First-principles data

We ran MACE-MPA-0 (machine-learned potential) on BaSrTiSnO6 (F-43m, No. 216) and found that its shear modulus (VRH average) is 93.84 GPa, its Young's modulus (Voigt–Reuss–Hill average) is 233.0 GPa, its second-order elastic constant C11 is 272.6 GPa, its second-order elastic constant C12 is 89.26 GPa and its second-order elastic constant C44 is 95.32 GPa. When B2 PtAl (Pm-3m, No. 221) is calculated with PET-OMat-S (machine-learned potential), the shear modulus (VRH average) is 31.22 GPa, the Young's modulus (Voigt–Reuss–Hill average) is 88.60 GPa, the energy relative to the P213 phase is 112.0 meV/atom and the isotropic Poisson ratio (VRH) is 0.419. We ran MACE-MPA-0+D3(BJ) (machine-learned potential) on Al2SeS (R3m, No. 160) and found that its shear modulus (VRH average) is 21.85 GPa, its Young's modulus (Voigt–Reuss–Hill average) is 54.65 GPa, its second-order elastic constant C11 is 100.3 GPa, its second-order elastic constant C12 is 32.31 GPa, its second-order elastic constant C13 is 13.51 GPa and its second-order elastic constant C33 is 43.67 GPa. When Sn3Si2 (R3m, No. 160) is calculated with PET-OMat-S (machine-learned potential), the shear modulus (VRH average) is 25.14 GPa, the Young's modulus (Voigt–Reuss–Hill average) is 63.87 GPa, the second-order elastic constant C11 is 80.71 GPa, the second-order elastic constant C12 is 27.41 GPa, the second-order elastic constant C13 is 26.85 GPa and the second-order elastic constant C33 is 94.03 GPa. When In4As3N (P-43m, No. 215) is calculated with GGA-PBE (remark: doubtful: differences from other cells or methods may come from unequal k-meshes, smearings or other settings), the shear modulus (VRH average) is 24.98 GPa, the Young's modulus (Voigt–Reuss–Hill average) is 65.66 GPa, the second-order elastic constant C11 is 83.17 GPa, the second-order elastic constant C12 is 46.86 GPa and the second-order elastic constant C44 is 30.92 GPa. We ran PET-OMat-S (machine-learned potential) on Co3Pt2Pd3 (P4mm) and found that its shear modulus (VRH average) is 75.71 GPa, its Young's modulus (Voigt–Reuss–Hill average) is 198.0 GPa, its second-order elastic constant C11 is 235.0 GPa, its second-order elastic constant C12 is 145.7 GPa, its second-order elastic constant C13 is 135.0 GPa and its second-order elastic constant C33 is 241.3 GPa. When B3Al3PSb5 (P3m1, No. 156) is calculated with PET-MAD-S 1.6 (machine-learned potential), the shear modulus (VRH average) is 45.09 GPa, the Young's modulus (Voigt–Reuss–Hill average) is 112.0 GPa, the second-order elastic constant C11 is 128.5 GPa, the second-order elastic constant C12 is 34.50 GPa, the second-order elastic constant C13 is 39.30 GPa and the second-order elastic constant C33 is 177.3 GPa. We ran GGA-PBE on Ga3P2As (P3m1) and found that its shear modulus (VRH average) is 47.50 GPa, its Young's modulus (Voigt–Reuss–Hill average) is 116.5 GPa, its second-order elastic constant C11 is 142.0 GPa, its second-order elastic constant C12 is 39.81 GPa and its second-order elastic constant C13 is 31.19 GPa.